Computed values

formula, symmetry, functional, computed onset above band gap [eV], onset of direct absorption at 10 per μm [eV], direct absorption at 589 nm [per μm], efficiency of an ideal solar cell 0.5 μm thick by direct absorption [%]
Ba3CdU2S9, P-3m1, r2SCAN+rVV10 shifted to the HSE06 gap, 0.29, 2.61, 0.066, 15.1